Compound  Symmetry  Method  Bulk modulus [GPa]
TlBaMg3V3O12  C2/c  r2SCAN  100
MoRu₃Y₂  R-3m, No. 166  r2SCAN  165